DFT results

| compound | symmetry | functional | result | experimental value |
|---|---|---|---|---|
| AlC2NSi2 | P3m1, no. 156 | r²SCAN+rVV10 | density 3.24 g/cm³; energy above competing phases 36 meV/atom; cohesive energy 6.34 eV/atom | - |
| LiCuBe6Al | P3m1 | r²SCAN | density 2.93 g/cm³; energy above competing phases 25 meV/atom; cohesive energy 3.61 eV/atom; states at Fermi level 0.21 per eV per atom | - |
| La8O51Ti3W13 | P3m1, no. 156 | r²SCAN | density 7.52 g/cm³; energy above competing phases 51 meV/atom; cohesive energy 6.75 eV/atom; states at Fermi level 0.15 per eV per atom | - |
| Mg2IrAg | F-43m | r²SCAN | density 8.77 g/cm³; energy above competing phases 214 meV/atom; cohesive energy 3.45 eV/atom; states at Fermi level 0.33 per eV per atom | - |
| BeFeGeO4 | R3, no. 146 | r²SCAN+U | density 4.16 g/cm³; energy above competing phases 48 meV/atom | - |
| AlO5SiTi | Pnma, no. 62 | r²SCAN+U | density 3.29 g/cm³; energy above competing phases 26 meV/atom | - |
| BaH6Ru2 | Fd-3m, no. 227 | r²SCAN | density 6.66 g/cm³; energy above competing phases 31 meV/atom | - |
| ordered SnSb0.5As1.5 | P-3m1, no. 164 | r²SCAN+rVV10 | density 6.83 g/cm³; energy above competing phases 41 meV/atom; cohesive energy 3.18 eV/atom; states at Fermi level 0.42 per eV per atom | - |
| O7Pb2Sb2 | P3121, no. 152 | r²SCAN | density 8.33 g/cm³; energy above competing phases 14 meV/atom; cohesive energy 4.28 eV/atom | - |
| NaCaMgSbSe | P3m1 | r²SCAN | density 3.55 g/cm³; energy above competing phases 100 meV/atom; cohesive energy 3.21 eV/atom | - |
| rock-salt LaP | Fm-3m, no. 225 | r²SCAN+rVV10 | density 5.09 g/cm³; energy above competing phases -237 meV/atom; cohesive energy 5.71 eV/atom | density 5.18 g/cm³ (cubic, theoretical density), cohesive energy 1050 kJ/mol (heats of formation) |
| AlC4NSi4 | R3m, no. 160 | r²SCAN+rVV10 | density 3.24 g/cm³; energy above competing phases 25 meV/atom; cohesive energy 6.43 eV/atom | - |
| ordered Ga0.5Al0.5Sb | I-42d, no. 122 | r²SCAN+rVV10 | density 4.90 g/cm³; cohesive energy 3.31 eV/atom | - |
| Br3CsHg | Pm-3m, no. 221 | r²SCAN+rVV10 | density 5.57 g/cm³; energy above competing phases 15 meV/atom; cohesive energy 2.36 eV/atom; states at Fermi level 0.14 per eV per atom | - |
| O4Pb2Ti | P42/mbc, no. 135 | r²SCAN | density 7.68 g/cm³; energy above competing phases 20 meV/atom; cohesive energy 5.25 eV/atom | - |
| Ge4La3N11Ti2 | Pc, no. 7 | r²SCAN | density 5.44 g/cm³; energy above competing phases 22 meV/atom; cohesive energy 5.48 eV/atom | - |
| ordered CdAs0.5P0.5 | P212121, no. 19 | r²SCAN+rVV10 | density 6.13 g/cm³; energy above competing phases 36 meV/atom; cohesive energy 2.44 eV/atom | - |
| AsFeLi | P4/nmm, no. 129 | r²SCAN | density 4.84 g/cm³; cohesive energy 3.53 eV/atom; states at Fermi level 0.073 per eV per atom | - |
| CuCrS2 | R-3m | r²SCAN+rVV10 | density 4.10 g/cm³; energy above competing phases 66 meV/atom; cohesive energy 4.23 eV/atom | - |
| B9C2N9 | R3m, no. 160 | r²SCAN | density 3.50 g/cm³; energy above competing phases 95 meV/atom; cohesive energy 6.85 eV/atom | - |
| C2H4B7N7 | Pm, no. 6 | r²SCAN+rVV10 | density 2.04 g/cm³; energy above competing phases 11 meV/atom; cohesive energy 6.16 eV/atom | - |
| Br4Cl3Nb3Te | P3m1, no. 156 | r²SCAN+rVV10 | density 4.80 g/cm³; energy above competing phases 2 meV/atom; cohesive energy 4.25 eV/atom | - |
| BiP | C2/m, no. 12 | r²SCAN | density 6.61 g/cm³; states at Fermi level 0.213 per eV per atom | - |
| AlO4V | R-3, no. 148 | r²SCAN+rVV10 | density 3.36 g/cm³; energy above competing phases 111 meV/atom; cohesive energy 6.11 eV/atom | - |